With LDA, we obtain for the point defect Se_P (next to 6 Os and 3 Zr) in ZrOsP (zirconium osmium phosphide) (space group P31m) (sublattice concentration 1/9) (remark: doubtful: the average over energy may be far from the value at the Fermi level itself, and can even change the other way) a density of states within about 0.4 eV of the Fermi level of 0.460 states/eV per atom.